Formula & Space group & System & Theory & Calculated E_g (direct) [eV] \\
\hline
Lu₃GaC₂F₄ & #8 & - & optB88-vdW & 1.749 \\
barium magnesium tungstate & #225 & with the lattice vectors of Ba₂CdWO₆ & HSE06 & 4.277 \\